With r2SCAN+rVV10, we obtain for the reaction SiCl2(g) + H* → SiHCl2* (insertion in a surface bond) at a surface Si atom on H-passivated Si(001)-(2×1) with −3.0% biaxial in-plane strain (surface supercell of 2.22 nm²) a R(Si-Si) in the transition-state geometry, new bond of 2.34 Å, a transition-state interatomic distance of the Si–H bond made in the reaction of 1.65 Å, a transition-state interatomic distance of the Si–H bond broken in the reaction of 1.88 Å and a lower bound on the imaginary frequency of the transition state of 399 1/cm.